wurtzite-type ZnS with calcium substituted on 25% of the cation sites, 0 GPa, Zn36Ca12S48 quasirandom supercell, single configuration by r2SCAN+rVV10 -> average Born dynamical charge of Zn transverse to the c axis 1.96 e, average cc component of the Born effective charge tensor of Zn 2.00 e, average Born dynamical charge of Ca transverse to the c axis 2.19 e, average cc component of the Born effective charge tensor of Ca 2.41 e, average Born dynamical charge of S transverse to the c axis -2.01 e, average cc component of the Born effective charge tensor of S -2.10 e